First-principles data

According to DFT (PBEsol), the bcc Mo(110) / B32 LiAl(110) junction (listed from the bottom up, matched at 4:1 surface cells, strained by up to 0.3%, close-packed rows parallel) (remark: the same calculation in r2SCAN missed its lab check; an idealized interface) has a work of adhesion between lower Mo and upper LiAl of 3.42 J/m². According to r2SCAN meta-GGA, the N-terminated rock-salt TaN(111) / CsCl-type RuAl(110) junction (listed from the bottom up, matched at 12:8 surface cells, strained by up to 2.2%, each crystal's close-packed rows turned from the last one's by 8°) (remark: this method missed its lab check; an idealized interface; it has moments that may be an artifact) has an interfacial work of adhesion between the TaN underlayer and the RuAl overlayer of 1.68 J/m². According to DFT (PBEsol), the hcp Ru(0001)–bcc Mo(110) contact (the lowest in energy of 3 small samples, listed from the bottom up, matched at 15:14 surface cells, strained by up to 1.4%, each crystal's close-packed rows turned from the last one's by 11°, with about 25% of the atoms exchanged at random between the two interfacial planes) (remark: the same calculation in r2SCAN missed its lab check; the mixing is imposed, and needn't be stable) has a work of adhesion (W_adh) between the lower ruthenium and upper molybdenum slabs, including the energy to unmix the interface of 5.21 J/m². According to RPBE, the MnP-type NiSi(010) / CsCl-type IrAl(110) junction (listed from the bottom up, matched at 4:9 surface cells, strained by up to 1.9%, each crystal's close-packed rows turned from the last one's by 9°) (remark: the same calculation in r2SCAN missed its lab check; an idealized interface) has an interfacial work of adhesion between the NiSi underlayer and the IrAl overlayer of 2.55 J/m². At the DFT (PBEsol) level, the coincidence interface of B20 CoSi(001) with N-terminated TiN(111) (matched at 6:15 surface cells, rotated by 0°, TiN strained by 1.5% and -2.4%) (remark: the same calculation in r2SCAN missed its lab check; an idealized interface; the interface was relaxed in a higher electronic state; its electronic or magnetic state is unsure) shows a thermodynamic work of adhesion of 2.24 J/m² and an ideal work of separation, with no transfer of interfacial atoms between the faces of 2.24 J/m². At the RPBE level, the coincidence interface of Si-terminated NiSi2(111) with Si-terminated 3C-SiC(111) (matched at 9:13 surface cells, rotated by 13.9°, SiC strained by 2.9% and 2.9%) (remark: the same calculation in r2SCAN missed its lab check; an idealized interface; its electronic or magnetic state is unsure) shows a thermodynamic work of adhesion of 2.23 J/m² and an ideal work of separation, with no transfer of interfacial atoms between the faces of 2.23 J/m². According to RPBE, the coincidence interface of IrAl(110) with O-terminated α-quartz SiO2(0001) (matched at 10:6 surface cells, rotated by 0°, SiO2 strained by 1.4% and -0.6%) (remark: the same calculation in r2SCAN missed its lab check; an idealized interface; a lower structure may exist; the partner has distorted; the bare oxygen-rich face may have a lower form) has a thermodynamic work of adhesion of 4.30 J/m² and an ideal work of separation, with no transfer of interfacial atoms between the faces of 5.33 J/m². According to r2SCAN meta-GGA, the fcc Cu(111) / Mo-terminated W5Si3-type Mo5Si3(110) junction (listed from the bottom up, matched at 12:2 surface cells, strained by up to 1.9%, close-packed rows parallel) (remark: this method missed its lab check; an idealized interface) has a work of adhesion between lower Cu and upper Mo5Si3 of 3.41 J/m². According to RPBE, the coincidence interface of Al3Sc(111) with Ti(0001) (matched at 1:4 surface cells, rotated by 0°, Ti strained by -1.6% and -1.6%) (remark: the same calculation in r2SCAN missed its lab check; an idealized interface) has a thermodynamic work of adhesion of 2.97 J/m². At the DFT (PBEsol) level, the fcc Ir(111)/bcc Ta(110)/fcc Ir(111) trilayer with a spacer 7 atomic planes thick (listed from the bottom up, matched at 6:5:6 surface cells, strained by up to 0.9%, each crystal's close-packed rows turned from the last one's by 19° then 19°, the two leads twinned) (remark: the same calculation in r2SCAN missed its lab check; an idealized interface) shows a thermodynamic work of adhesion, Ta/upper Ir interface of 5.75 J/m². At the r2SCAN meta-GGA level, the D023 Al3Zr(114) / 4 atomic planes of hcp Ru(0001) / D023 Al3Zr(114) junction (listed from the bottom up, matched at 2:18:2 surface cells, strained by up to 3%, close-packed rows parallel, the two leads aligned) (remark: this method missed its lab check; an idealized interface; a lower structure may exist) shows a work of adhesion per unit area between ruthenium and the upper Al3Zr crystal of 4.26 J/m². According to RPBE, the fcc Cu(111) / D022 Al3Hf(112) junction (listed from the bottom up, matched at 15:3 surface cells, strained by up to 3%, each crystal's close-packed rows turned from the last one's by 11°) (remark: the same calculation in r2SCAN missed its lab check; an idealized interface) has a work of adhesion between lower Cu and upper Al3Hf of 2.20 J/m². According to r2SCAN meta-GGA, the fcc Cu(111) / 4 atomic planes of bcc Ta(110) / hcp Ru(0001) junction (listed from the bottom up, matched at 25:18:22 surface cells, strained by up to 1.4%, each crystal's close-packed rows turned from the last one's by 10° then 5°) (remark: this method missed its lab check; an idealized interface) has a work of adhesion (between the lower Cu and the Ta) of 3.51 J/m² and a thermodynamic work of adhesion, Ta/upper Ru interface of 5.31 J/m². According to RPBE, the N-terminated rock-salt TiN(111) / C11b MoSi2(110) junction (listed from the bottom up, matched at 7:3 surface cells, strained by up to 0.6%, each crystal's close-packed rows turned from the last one's by 19°) (remark: the same calculation in r2SCAN missed its lab check; an idealized interface) has an interfacial work of adhesion between the TiN underlayer and the MoSi2 overlayer of 1.83 J/m². According to r2SCAN meta-GGA, the bcc W(110) / 4 atomic planes of bcc Ta(110) / hcp Ru(0001) junction (listed from the bottom up, matched at 5:5:6 surface cells, strained by up to 2.7%, each crystal's close-packed rows turned from the last one's by 0° then 19°) (remark: this method missed its lab check; an idealized interface) has a work of adhesion (between the lower W and the Ta) of 6.47 J/m² and a thermodynamic work of adhesion, Ta/upper Ru interface of 5.16 J/m². At the DFT (PBEsol) level, the hcp Ru(0001) / 7 atomic planes of N-terminated rock-salt TiN(111) / bcc Mo(110) junction (listed from the bottom up, matched at 15:12:14 surface cells, strained by up to 3.8%, each crystal's close-packed rows turned from the last one's by 19° then 0°) (remark: the same calculation in r2SCAN missed its lab check; an idealized interface) shows a work of adhesion of the interface between the lower Ru and the TiN layer of 3.26 J/m² and an adhesion energy per unit area at the upper Mo/TiN interface of 5.49 J/m². At the DFT (PBEsol) level, the fcc Cu(111)/hcp Ru(0001) interface (the lowest in energy of 3 small samples, listed from the bottom up, matched at 13:12 surface cells, strained by up to 1.4%, each crystal's close-packed rows turned from the last one's by 16°, with about 25% of the atoms exchanged at random between the two interfacial planes) (remark: the same calculation in r2SCAN missed its lab check; the mixing is imposed, and needn't be stable) shows a work of adhesion (W_adh) between the lower copper and upper ruthenium slabs, including the energy to unmix the interface of 3.12 J/m². At the r2SCAN meta-GGA level, the bcc W(110) / Rh2Si-terminated MnP-type RhSi(101) junction (listed from the bottom up, matched at 11:3 surface cells, strained by up to 2.2%, each crystal's close-packed rows turned from the last one's by 4°) (remark: this method missed its lab check; an idealized interface) shows a work of adhesion between lower W and upper RhSi of 3.92 J/m². At the RPBE level, the (110) bcc Ta/(0001) hcp Ru heterojunction (the lowest in energy of 3 small samples, listed from the bottom up, matched at 9:11 surface cells, strained by up to 0.1%, each crystal's close-packed rows turned from the last one's by 5°, with about 25% of the atoms exchanged at random between the two interfacial planes) (remark: the same calculation in r2SCAN missed its lab check; the mixing is imposed, and needn't be stable) shows a work of adhesion (W_adh) between the lower tantalum and upper ruthenium slabs, including the energy to unmix the interface of 5.05 J/m². According to RPBE, the Al-terminated θ-CuAl2(110) / CsCl-type RhAl(110) junction (listed from the bottom up, matched at 5:8 surface cells, strained by up to 0.4%, each crystal's close-packed rows turned from the last one's by 22°) (remark: the same calculation in r2SCAN missed its lab check; an idealized interface) has an interfacial work of adhesion between the CuAl2 underlayer and the RhAl overlayer of 1.86 J/m². According to RPBE, Ti-terminated rock-salt TiN(111), 7 atomic planes thick, sandwiched between CsCl-type IrAl(110) (listed from the bottom up, matched at 6:10:6 surface cells, strained by up to 1.3%, each crystal's close-packed rows turned from the last one's by 19° then 19°) (remark: the same calculation in r2SCAN missed its lab check; an idealized interface) has an interfacial work of adhesion, TiN to upper IrAl of 3.57 J/m². According to r2SCAN+rVV10, the bcc Mo(110) / one sheet of 2H-MoS2 / bcc Mo(110) junction (listed from the bottom up, matched at 6:5:6 surface cells, strained by up to 1.5%, each crystal's close-packed rows turned from the last one's by 19° then 19°, taking the sheet's zigzag rows) (remark: the same calculation in r2SCAN missed its lab check; an idealized interface) has a work of adhesion (between the 2H-MoS2 and the upper Mo) of 1.93 J/m². At the DFT (PBEsol) level, the coincidence interface of Cu(111) with β-Si3N4(0001) (matched at 9:1 surface cells, rotated by 0°, Si3N4 strained by -0.3% and -0.3%) (remark: the same calculation in r2SCAN missed its lab check; an idealized interface) shows a thermodynamic work of adhesion of 2.28 J/m² and an ideal work of separation, with no transfer of interfacial atoms between the faces of 2.88 J/m². According to r2SCAN meta-GGA, the coincidence interface of Cu(111) with Al-terminated wurtzite AlN(0001) (matched at 13:9 surface cells, rotated by 13.9°, AlN strained by -2.2% and -2.2%) (remark: this method missed its lab check; an idealized interface; depends a little on the partner's thickness) has a thermodynamic work of adhesion of 3.15 J/m². According to r2SCAN+rVV10, the coincidence interface of C54 TiSi2(001) with two sheets of graphene (matched at 1:4 surface cells, rotated by 0.1°, graphene strained by -2.8% and -3.4%, with a the shortest axis and c the longest) (remark: the same calculation in r2SCAN missed its lab check; an idealized interface; the partner is strained, as a thick film wouldn't be; a lower structure may exist) has a thermodynamic work of adhesion of 0.44 J/m² and an ideal work of separation, with no transfer of interfacial atoms between the faces of 0.56 J/m². According to RPBE, the fcc Rh(111) / 4 atomic planes of rock-salt TaC(001) / fcc Rh(111) junction (listed from the bottom up, matched at 5:3:5 surface cells, strained by up to 2.9%, each crystal's close-packed rows turned from the last one's by 14° then 14°, the two leads aligned) (remark: the same calculation in r2SCAN missed its lab check; an idealized interface) has an adhesion energy per unit area at the upper Rh/TaC interface of 2.47 J/m². At the DFT (PBEsol) level, the Ir2Si-terminated MnP-type IrSi(101) / 7 atomic planes of Ta-terminated rock-salt TaN(111) / Ir2Si-terminated MnP-type IrSi(101) junction (listed from the bottom up, matched at 4:12:4 surface cells, strained by up to 3.1%, each crystal's close-packed rows turned from the last one's by 13° then 13°, the two leads aligned) (remark: the same calculation in r2SCAN missed its lab check; an idealized interface; a layer is distorted or partly rebuilt; a lower structure may exist) shows an interfacial work of adhesion, TaN to upper IrSi of 5.47 J/m². At the RPBE level, the CsCl-type IrAl(110) / 4 atomic planes of bcc Ta(110) / CsCl-type IrAl(110) junction (listed from the bottom up, matched at 4:6:4 surface cells, strained by up to 3.1%, each crystal's close-packed rows turned from the last one's by 16° then 16°) (remark: the same calculation in r2SCAN missed its lab check; an idealized interface) shows a work of adhesion per unit area between tantalum and the upper IrAl crystal of 3.61 J/m². According to DFT (PBEsol), the CsCl-type RuAl(110) / L12 Al3Sc(111) junction (listed from the bottom up, matched at 12:5 surface cells, strained by up to 1.6%, each crystal's close-packed rows turned from the last one's by 19°) (remark: the same calculation in r2SCAN missed its lab check; an idealized interface) has an interfacial work of adhesion between the RuAl underlayer and the Al3Sc overlayer of 3.47 J/m². According to DFT (PBEsol), the N-terminated rock-salt TaN(111) / L12 Al3Sc(111) junction (listed from the bottom up, matched at 13:4 surface cells, strained by up to 1.6%, each crystal's close-packed rows turned from the last one's by 14°) (remark: the same calculation in r2SCAN missed its lab check; an idealized interface; a lower structure may exist) has an interfacial work of adhesion between the TaN underlayer and the Al3Sc overlayer of 2.05 J/m². At the DFT (PBEsol) level, the interface between fcc Cu(111) and Al4Ca(100) (space group I4/mmm) (listed from the bottom up, matched at 26:3 surface cells, strained by up to 2%, each crystal's close-packed rows turned from the last one's by 8°) (remark: the same calculation in r2SCAN missed its lab check; an idealized interface) shows a work of adhesion between lower Cu and upper Al4Ca of 2.37 J/m². According to r2SCAN meta-GGA, the fcc Cu(111) / 4 atomic planes of hcp Ti(0001) / hcp Ru(0001) junction (listed from the bottom up, matched at 19:13:16 surface cells, strained by up to 2.4%, each crystal's close-packed rows turned from the last one's by 10° then 14°) (remark: this method missed its lab check; an idealized interface) has a work of adhesion (between the lower Cu and the Ti) of 3.33 J/m² and a thermodynamic work of adhesion, Ti/upper Ru interface of 5.04 J/m².